Calculations on a surface O atom (bonded to H and Hf, and to Hf of the adsorbate; donating an H bond to O; 1.4 Å below the adsorbate-free surface's top heavy atom) beside the adsorbed product of the step O-H* + O-HfCl3* → (O)2HfCl2* + HCl (earlier: HfCl4 binds at O-H and loses Cl as HCl) on HfO₂ (amorphous, 6.7 surface OH per nm²) (adsorbed at a surface density of 0.84 × 10¹⁴ per cm²) with r²SCAN on r²SCAN+rVV10 geometries (remark: one small patch, and a learned potential made the glass; the product may have lower forms) yield a ground-state Bader charge of O of -1.33 e and an O Bader charge (core-hole state, incl. hole charge) of -0.85 e.

With r²SCAN on r²SCAN+rVV10 geometries, we obtain for a surface O atom (bonded to Si; accepting 3 H bonds from N; level with the adsorbate-free surface's top heavy atom) beside reacted Ta(NMe2)5 (turned into C10H31N5Ta (with H from the slab, with no bond to the surface)) on β-Si3N4(0001) with 6.0 OH and 6.0 NH per nm² (coverage 0.67 per nm²) (remark: the surface is metastable, as it has a lower form; other products may be lower) a ground-state Bader charge of O of -1.53 e and an O Bader charge (core-hole state, incl. hole charge) of -0.88 e.

With r²SCAN on r²SCAN+rVV10 geometries, we obtain for an O atom (bonded to H and O, and to Zr of the surface; donating an H bond to O) of intact adsorbed H2O2 on ZrO₂(1̄11) (monoclinic, clean surface) (adsorbed at a surface density of 0.75 × 10¹⁴ per cm²) (remark: at best metastable, as a reacted form is lower; less sure, as electrons probably drifted into a level that the hole pulls down) an O Bader charge (core-hole state, incl. hole charge) of -0.44 e and a gain in QTAIM electron population of the adsorbate due to the core hole (exaggerates the charge transfer) of 0.30.

With r²SCAN on r²SCAN+rVV10 geometries, we obtain for an O atom (in CO; bonded to C) of reacted Mo(CO)6 (split into C5MoO5 (on Pd) and CO (on Pd)) on Pd(111) (clean surface) (adsorbed at a surface density of 0.95 × 10¹⁴ per cm²) (remark: other products may be lower) a ground-state Bader charge of O of -1.10 e, an O Bader charge (core-hole state, incl. hole charge) of -0.71 e and a gain in QTAIM electron population of the adsorbate due to the core hole (exaggerates the charge transfer) of 0.91.

Calculations on a surface O atom (bonded to O and 3 La; 2.7 Å below the adsorbate-free surface's top heavy atom) beside reacted XeF2 (split into Xe (with no bond to the surface) and 2 × F (on La)) on hydroxylated h-La₂O₃(0001) with 10.0 OH nm⁻² (adsorbed at a surface density of 0.83 × 10¹⁴ per cm²) with r²SCAN on r²SCAN+rVV10 geometries (remark: one of several forms of this termination; the surface is metastable, as it has a lower form; other products may be lower) yield a ground-state Bader charge of O of -0.72 e.

With r2SCAN meta-GGA, we obtain for the (Mg_Al–Si_Al) defect complex in rhombohedral LaAlO₃ (charge 0, atom: O with 1 Si at 1.75 Å, 1 Mg at 2.06 Å and 4 La at 2.53 to 2.86 Å, 1.7 Å from the defect) a ground-state Bader charge of O of -1.54 e and a shift in the QTAIM atomic charge of O from its value in the defect-free crystal of 0.01 e.

Calculations on the (La_Al–V_O) defect complex in alpha-Al₂O₃ (charge state +2) with r2SCAN meta-GGA yield a Bader partial charge q on one oxygen atom lying 2.8 Å from the defect center of -1.67 e, a Bader partial charge q on one aluminum atom lying 2.8 Å from the defect center of 2.48 e, a Bader partial charge q on one oxygen atom lying 3.1 Å from the defect center of -1.56 e, a Bader partial charge q on one oxygen atom lying 3.2 Å from the defect center of -1.69 e, a Bader partial charge q on one aluminum atom lying 3.4 Å from the defect center of 2.46 e and a Bader partial charge q on one oxygen atom lying 3.4 Å from the defect center of -1.66 e.

With r2SCAN meta-GGA, we obtain for the (La_Zr–Y_Zr) defect complex in ordered Hf₀.₅Zr₀.₅O₂ in Pc (polar orthorhombic phase, Hf and Zr in alternate (001) planes, charge 0, atom: O with 1 O at 1.50 Å, 1 Hf at 2.13 Å, 1 Y at 2.16 Å and 1 La at 2.96 Å, 2.2 Å from the defect) a ground-state Bader charge of O of -0.74 e and a shift in the QTAIM atomic charge of O from its value in the defect-free crystal of 0.58 e.

Calculations on a surface O atom (bonded to 2 H and Ta; donating an H bond to Cl, donating an H bond to O; 1.1 Å below the adsorbate-free surface's top heavy atom) beside reacted SiMe3Cl (split into C3H9Si (on O) and Cl (with no bond to the surface)) on Ta₂O₅ (amorphous, 4.7 surface OH per nm²) (adsorbed at a surface density of 0.79 × 10¹⁴ per cm²) with r²SCAN on r²SCAN+rVV10 geometries (remark: one small patch, and a learned potential made the glass; the surface is metastable, as it has a lower form; other products may be lower) yield a ground-state Bader charge of O of -1.36 e and an O Bader charge (core-hole state, incl. hole charge) of -0.86 e.

With r²SCAN on r²SCAN+rVV10 geometries, we obtain for a surface O atom (bonded to H and Si, and to B of the adsorbate; donating an H bond to O; 0.1 Å below the adsorbate-free surface's top heavy atom) beside intact adsorbed BI3 on hydroxylated α-cristobalite SiO₂(101) (single silanols, 4.9 OH/nm²) (adsorbed at a surface density of 0.61 × 10¹⁴ per cm²) a ground-state Bader charge of O of -1.59 e and an O Bader charge (core-hole state, incl. hole charge) of -0.99 e.

With r2SCAN meta-GGA, we obtain for the (Si_In–Ti_In) defect complex in cubic In₂O₃ (charge state +2, at the In site coordinated by 6 O at 2.13–2.23 Å) a Bader partial charge q on one oxygen atom lying 2.9 Å from the defect center of -1.28 e, a Bader partial charge q on one indium atom lying 2.9 Å from the defect center of 1.94 e, a Bader partial charge q on one indium atom lying 3.1 Å from the defect center of 1.94 e, a Bader partial charge q on one oxygen atom lying 3.2 Å from the defect center of -1.49 e, a Bader partial charge q on one oxygen atom lying 3.5 Å from the defect center of -1.24 e and a Bader partial charge q on one indium atom lying 4.1 Å from the defect center of 1.92 e.

Calculations on the (Al_Ti–Y_Ti) defect complex in anatase TiO₂ (charge state -2) with r2SCAN meta-GGA yield a Bader partial charge q on one oxygen atom lying 3.1 Å from the defect center of -1.20 e, a Bader partial charge q on one oxygen atom lying 3.3 Å from the defect center of -1.27 e, a Bader partial charge q on one oxygen atom lying 3.6 Å from the defect center of -1.20 e, a Ti Bader charge (mean of 2 atoms, 4.1 Å from defect centre) of 2.32 e and a Bader partial charge q on one titanium atom lying 4.8 Å from the defect center of 2.31 e.

Calculations on a surface O atom (bonded to H and Zn, and to Cl of the adsorbate; 0.6 Å above the adsorbate-free surface's top heavy atom) beside intact adsorbed Cl2 on hydroxylated wurtzite ZnO(0001) (5.6 bridging OH/nm²) (adsorbed at a surface density of 0.92 × 10¹⁴ per cm²) with r²SCAN on r²SCAN+rVV10 geometries (remark: the slab has an unscreened polarization field; partly dissociated, with a bond stretched by over 18%; at best metastable, as a reacted form is lower; a bond of the surface opens) yield a ground-state Bader charge of O of -1.00 e.

With r²SCAN on r²SCAN+rVV10 geometries, we obtain for an O atom (in O4Ru; bonded to Ru, and to 2 Ga of the surface) of reacted RuO4 (split into O3Ru (on Ga and N) and O (on Ga)) on pristine GaN(101̄0) (adsorbed at a surface density of 1.01 × 10¹⁴ per cm²) (remark: other products may be lower; less sure, as electrons probably drifted into a level that the hole pulls down) an O Bader charge (core-hole state, incl. hole charge) of -0.74 e and a gain in QTAIM electron population of the adsorbate due to the core hole (exaggerates the charge transfer) of 0.49.

Calculations on Hf on Ge's site next to a vacancy of O in α-quartz GeO2 in P3121 (charge +2, atom: O with 3 Ge at 1.87 to 1.93 Å, 1.9 Å from the defect) with r2SCAN meta-GGA yield a ground-state Bader charge of O of -1.28 e and a shift in the QTAIM atomic charge of O from its value in the defect-free crystal of -0.02 e.

Calculations on the (Al_Mg–Ga_Mg) defect complex in B1 MgO (charge 0, atom: O with 1 Al at 1.93 Å, 4 Mg at 1.97 to 2.34 Å and 1 Ga at 2.34 Å, 1.9 Å from the defect) with r2SCAN meta-GGA yield a ground-state Bader charge of O of -1.66 e and a shift in the QTAIM atomic charge of O from its value in the defect-free crystal of 0.01 e.

Calculations on a surface O atom (bonded to 2 Ga, and to W of the adsorbate; 0.2 Å below the adsorbate-free surface's top heavy atom) beside reacted WF6 (split into F5W (on Ga and O) and F (on Ga)) on adsorbate-free β-Ga₂O₃(010) (adsorbed at a surface density of 0.73 × 10¹⁴ per cm²) with r²SCAN on r²SCAN+rVV10 geometries (remark: the surface is metastable, as it has a lower form; other products may be lower) yield a ground-state Bader charge of O of -1.21 e and an O Bader charge (core-hole state, incl. hole charge) of -0.76 e.

With r2SCAN meta-GGA, we obtain for the (Si_Hf–Si_Hf) defect complex in Hf1 O4 Si1 in I4₁/amd (charge state 0) a mean net Bader charge of 2 oxygen atoms located 3.7 Å from the center of the defect (algebraically lower of 2 site types there) of -1.57 e and a mean Bader charge on the 2 O atoms in the higher-valued of 2 groups at 3.7 Å from the defect centre of -1.48 e.